Computed values

We ran EAM (force field) on cubic Mg2Pd (space group Fm-3m, #225) (remark: without LO-TO splitting) and found that its highest-frequency Γ mode without LO–TO splitting is 227 cm⁻¹. When HfTi2N3 (space group P-3m1) is calculated with MACE-MPA-0 (machine-learned potential) (remark: without LO-TO splitting), the highest-frequency Γ mode without LO–TO splitting is 510 cm⁻¹. When tetragonal ordered AlAs0.5P0.5 (space group P-4m2, #115) (+3% strain applied along the [001] axis) is calculated with PBE+D3(BJ) (remark: without LO-TO splitting), the highest-frequency Γ mode without LO–TO splitting is 413 cm⁻¹. We ran DFT-PBE on Sr2NCl (space group R-3m) (-3% biaxial strain in the (0001) plane) (remark: without LO-TO splitting) and found that its highest-frequency Γ mode without LO–TO splitting is 405 cm⁻¹. We ran DFT (r2SCAN) on a freestanding sheet of GeSe (remark: without LO-TO splitting) and found that its highest-frequency Γ mode without LO–TO splitting is 286 cm⁻¹. When orthorhombic ordered MnGa0.75Al0.25 (space group Pmmm, #47) is calculated with MACE-MPA-0 (machine-learned potential) (remark: without LO-TO splitting), the highest-frequency Γ mode without LO–TO splitting is 277 cm⁻¹. We ran DFT-PBE on trigonal TlKCl2 (space group P-3m1, #164) (remark: without LO-TO splitting) and found that its highest-frequency Γ mode without LO–TO splitting is 160 cm⁻¹. When MnZn (space group Pm-3m) is calculated with SevenNet-l3i5 (machine-learned potential) (remark: not the ground state; without LO-TO splitting), the highest-frequency Γ mode without LO–TO splitting is 233 cm⁻¹. When RuSi2 (space group Fm-3m) (on the lattice of NiSi2) is calculated with vdW-DF-cx (remark: without LO-TO splitting), the highest-frequency Γ mode without LO–TO splitting is 357 cm⁻¹. When cubic ordered Mo0.5W0.5Co2 (space group F-43m, #216) is calculated with MACE-MPA-0 (machine-learned potential) (remark: without LO-TO splitting), the highest-frequency Γ mode without LO–TO splitting is 325 cm⁻¹. We ran MACE-MPA-0 (machine-learned potential) on tetragonal AlSiGeNbO8 (space group I-4m2, #119) (remark: without LO-TO splitting) and found that its highest-frequency Γ mode without LO–TO splitting is 957 cm⁻¹. When orthorhombic CoNiF2Cl2 (space group Cmmm, #65) is calculated with MACE-MPA-0 (machine-learned potential) (remark: without LO-TO splitting), the highest-frequency Γ mode without LO–TO splitting is 396 cm⁻¹. We ran PET-OMat-S (machine-learned potential) on monoclinic Pd4Pt2Ge2Si (space group Pm, #6) (remark: without LO-TO splitting) and found that its highest-frequency Γ mode without LO–TO splitting is 323 cm⁻¹. When tetragonal SnZrSr2O6 (space group P4/m, #83) is calculated with rigid-ion Morse (force field) (remark: without LO-TO splitting), the highest-frequency Γ mode without LO–TO splitting is 885 cm⁻¹. We ran DFT-PBEsol on trigonal ordered Cd0.5Zn0.5Te (space group P3m1, #156) ((0001) biaxial strain, ε = +3%) (remark: without LO-TO splitting) and found that its highest-frequency Γ mode without LO–TO splitting is 172 cm⁻¹. When CuAu-ordered GaAs0.5Sb0.5 is calculated with DFT-PBEsol (remark: without LO-TO splitting), the highest-frequency Γ mode without LO–TO splitting is 234 cm⁻¹.